With LAK on r2SCAN geometries, we obtain for Ga-site-doped InGaZnO₄ (R3m, Zr/(Zr + Ga) = 4 at.%, N_Zr = 4.9×10²⁰ cm⁻³) (crystal with separate Ga and Zn layers, neutral dopants in a periodic supercell, undoped r2SCAN lattice parameters, without SOC) (remark: the same calculation in HSE06 missed its lab check) an optical effective mass along the c axis (undoped host, rigid bands, same electron concentration) of 0.361 mₑ and an optical effective mass normal to c of the undoped host at the same electron density in the rigid-band approximation of 0.358 mₑ.
With r2SCAN on r2SCAN+rVV10 geometries, we obtain for 2H-WS2 (P63/mmc) with As on 2.08% of the S sites (7.7×10²⁰ cm⁻³) (bulk layered crystal, periodic array of neutral dopants, at the undoped r2SCAN+rVV10 lattice, no spin-orbit coupling) (remark: the same calculation in HSE06 missed its lab check) a rigid-band optical effective mass of the undoped host along the c axis at the same hole density of 0.957 mₑ and a rigid-band in-plane (⊥ c) optical effective mass of the undoped host at the same hole density of 0.728 mₑ.
With TASK on r2SCAN geometries, we obtain for F-substituted ZnO (P63mc, O-site dopant fraction 6.25%, dopant concentration 2.6×10²¹ cm⁻³) (neutral dopants on a regular lattice, r2SCAN cell of the dopant-free crystal, SOC off) (remark: the same calculation in HSE06 missed its lab check) an optical effective mass along the c axis (undoped host, rigid bands, same electron concentration) of 0.545 mₑ and an optical effective mass normal to c of the undoped host at the same electron density in the rigid-band approximation of 0.567 mₑ.
Calculations on P-4m2 Si₃Ge with 3.8×10²⁰ Ga atoms/cm³ occupying 1.04% of the Si positions (ordered alloy, periodic array of neutral dopants, site beside 2 Si and 2 Ge, at the undoped r2SCAN lattice, site symmetry mm2, no spin-orbit coupling) with TASK on r2SCAN geometries (remark: the same calculation in HSE06 missed its lab check; another form is close in energy, and other methods may prefer it) yield a rigid-band optical effective mass of the undoped host along the c axis at the same hole density of 0.293 mₑ and a rigid-band in-plane (⊥ c) optical effective mass of the undoped host at the same hole density of 0.296 mₑ.
Calculations on O-substituted GaN (P63mc, N-site dopant fraction 2.78%, dopant concentration 1.2×10²¹ cm⁻³) (neutral dopants on a regular lattice, r2SCAN cell of the dopant-free crystal, SOC off) with TASK on r2SCAN geometries (remark: the same calculation in HSE06 missed its lab check) yield an optical effective mass along the c axis (undoped host, rigid bands, same electron concentration) of 0.409 mₑ and an optical effective mass normal to c of the undoped host at the same electron density in the rigid-band approximation of 0.465 mₑ.
Calculations on nitrogen-doped 4H-SiC (P6_3mc) containing 1.3×10²¹ cm⁻³ of substitutional N_C (2.78% of that sublattice) (periodically repeated neutral dopants, h site coordinated by 4 Si, r2SCAN lattice constants of the pristine host, site symmetry 3m, no SOC) with TASK on r2SCAN geometries (remark: the same calculation in HSE06 missed its lab check; another form is close in energy, and other methods may prefer it) yield an optical effective mass along the c axis (undoped host, rigid bands, same electron concentration) of 0.631 mₑ and an optical effective mass normal to c of the undoped host at the same electron density in the rigid-band approximation of 0.369 mₑ.
With TASK on r2SCAN geometries, we obtain for the P-4m2 phase of Si₃Ge in which tellurium substitutes for 12.5% of the germanium atoms (1.5×10²¹ dopants per cm³) (ordered-alloy model without spin-orbit coupling, periodic arrangement of neutral dopant atoms, undoped bulk r2SCAN cell dimensions) (remark: the same calculation in HSE06 missed its lab check) an optical effective mass along the c axis (undoped host, rigid bands, same electron concentration) of 0.516 mₑ and an optical effective mass normal to c of the undoped host at the same electron density in the rigid-band approximation of 0.430 mₑ.
Calculations on Mg-substituted GaN (P63mc, Ga-site dopant fraction 6.25%, dopant concentration 2.7×10²¹ cm⁻³) (neutral dopants on a regular lattice, r2SCAN cell of the dopant-free crystal, SOC off) with TASK on r2SCAN geometries (remark: the same calculation in HSE06 missed its lab check) yield a rigid-band optical effective mass of the undoped host along the c axis at the same hole density of 1.37 mₑ and a rigid-band in-plane (⊥ c) optical effective mass of the undoped host at the same hole density of 1.39 mₑ.